Computed values

Crystal & Space group & System & Functional & Remark & Result \\
\hline
tetragonal ordered Ge$_{0.75}$Si$_{0.25}$ & #115 & - & MS2 & - & formation energy 0.02 eV/atom \\
monoclinic ordered Hf$_{0.5}$Zr$_{0.5}$O$_2$ & #4 & - & PBE & - & calculated band-gap energy 4.03 eV \\
CdZnCl2Br2 & Cm & +3% biaxial strain in the (100) plane & PBE+D3(BJ) & - & effective mass of electrons 0.31 m_e \\
sodalite-type C4A3 & - & -2% (001) biaxial strain & PBE & doubtful & hole effective mass (harmonic mean over directions) 5.601 m_e \\
orthorhombic WNbO$_4$ & #65 & -0.75% uniaxial deformation along [100] & PBEsol & - & longest W bond length in the first coordination shell 2.038 Å; average lateral strain 0.165 % \\
PdSi & Pm-3m & at 1.5 GPa & PBEsol & without LO-TO splitting & highest Γ-point phonon frequency 167 cm-1 \\
monoclinic NiPt$_2$IrSi$_4$ & #6 & +3% (100) biaxial strain & LDA & - & longest Ni bond length in the first coordination shell 2.994 Å; strain perpendicular to the (100) plane -2.193 % \\
orthorhombic Zr$_2$HfSe$_6$ & #71 & - & LDA & doubtful: it includes the strain energy of another functional's geometry & formation energy -1.08 eV/atom \\